| Formula | System | Method | Remark | Core-level Al 2p3/2 binding-energy shift (relative to the substrate's own line) [eV] |
|---|---|---|---|---|
| clean (0001) face of Al2O3 in the alpha phase | surface Al atom (bonded to 3 O, and to F of the adsorbate; 0.5 Å above the adsorbate-free surface's top heavy atom; one of 2 alike) beside reacted WF6 (split into F4W (on Al and O) and 2 × F (on Al)), coverage 0.73 per nm² | HSE06 ΔSCF on r2SCAN+rVV10 geometries | its lab check passed, but had no case like this; other products may be lower | -0.12 |